Calculated properties

h-BN, pair made of the nitrogen vacancy and silicon at the boron position, at the measured lattice, charge -1, spin 1/2, about C2 symmetry, nucleus: Si with 2 N at 1.85 to 1.86 Å and 2 B at 1.96 to 1.97 Å, part of the defect and with the most spin / DD-PBE0 on HSE06 geometries (remark: the isotropic part lacks core polarization) / isotropic hyperfine constant a(²⁹Si): -25.7 MHz / anisotropic ²⁹Si hyperfine constant b (A∥ = a + 2b): -47.4 MHz
Re (P6_3/mmc), substrate-free layer, 1.05 nm thick, parallel to the (10-11) plane, 10 atomic layers thick, outermost Re layer on each side 0.35 Å from the subsurface layer before relaxation / RPBE on rescaled r²SCAN geometries / density of states at the Fermi level: 0.910 states/(eV atom)
amorphous InGaZnO4 with 6.9 OH per nm², band of the O-H stretch of OH bonded to Ga and In (2 modes per cell) at the reacting site before the step O-H* + AlMe3 → O-AlMe2* + CH4, 1.2 nm² cell / r²SCAN+rVV10 (remark: not checked against measurements; one small patch, and a learned potential made the glass) / infrared intensity I⊥ (per cell, field perpendicular to the surface plane): 44 km/mol
InAl3P4 (P-43m), Nb on In's site, an ordered alloy / G₀W₀@r²SCAN + r²SCAN relaxation energies (remark: less sure for a partly filled d or f shell; the host's gap may be too narrow; not converged with the cell's size; not checked against measurements) / (2+/+) double donor level above the valence band: 0.61 eV